Computed values

formula, symmetry, case, method, remark, result
hexagonal BaIr₂In₉, No. 191, "Ru on the Ir site, 1 in 4", r²SCAN, -, substitution energy 0.33 eV
hexagonal Ru₄Rh₃, No. 176, "neutral Ru monovacancy (next to 5 Rh and 7 Ru), 28-atom cell", GGA-PBEsol, -, density of states within about 0.4 eV of the Fermi level 1.041 states/eV per atom
tetragonal K₃PtH₅, No. 127, "Au on the Pt site, 1 in 4", TASK, -, net spin moment of the cell 1 μB; largest spin moment on one atom 0.076 μB
Sc9ZrAl2, P4/mmm, "In substituting for Al, 1 in 4", LDA, -, density of states within about 0.4 eV of the Fermi level 1.355 states/eV per atom
monoclinic In₄AlAs₄Bi, No. 8, -, PBEsol+D3, -, calculated band gap 0.00 eV
rhombohedral Pb₄SSeTe₂, No. 166, -, GW (G₀W₀@r2SCAN), -, calculated widest gap near the Fermi level 0.813 eV; calculated gap between filled and empty levels 0.813 eV
tetragonal VCo₂Ga₃, No. 123, "neutral vanadium antisite on the Co site, 24-atom cell", LDA, -, density of states within about 0.4 eV of the Fermi level 0.772 states/eV per atom; spin polarisation near the Fermi level 2.29 %; net spin moment of the cell 2.368 μB; largest spin moment on one atom 1.120 μB
Y9In3O2, P-3m1, "neutral Y vacancy (14-fold site), 28-atom cell, from the pure elements", HSE, doubtful: it includes the strain energy of another functional's geometry, defect formation energy 0.86 eV